Simulation summary

When a sheet of At2Br (space group C2) (1 layer) is calculated with LDA, the hole effective mass (harmonic mean over directions) is 0.766 m_0.

We ran MS-B86bl on a (110) slab of Ga1 Sb1 Sn2 (space group No. 122) (11.2 Å thick film) (remark: doubtful: it includes the strain energy of another functional's geometry) and found that its surface energy is 0.5 J m⁻².

We ran r2SCAN+rVV10 on Zn_i (q = 0) in As3 Cd1 Cs1 Zn3 (space group No. 25) (supercell size: 32 atoms, reference: pure elements) and found that its formation energy E_f is 2.1 eV.

When Ag3 Ca1 Sr1 (space group No. 63) is calculated with PBEsol (remark: without LO-TO splitting), the top zone-centre optical mode is 176 1/cm.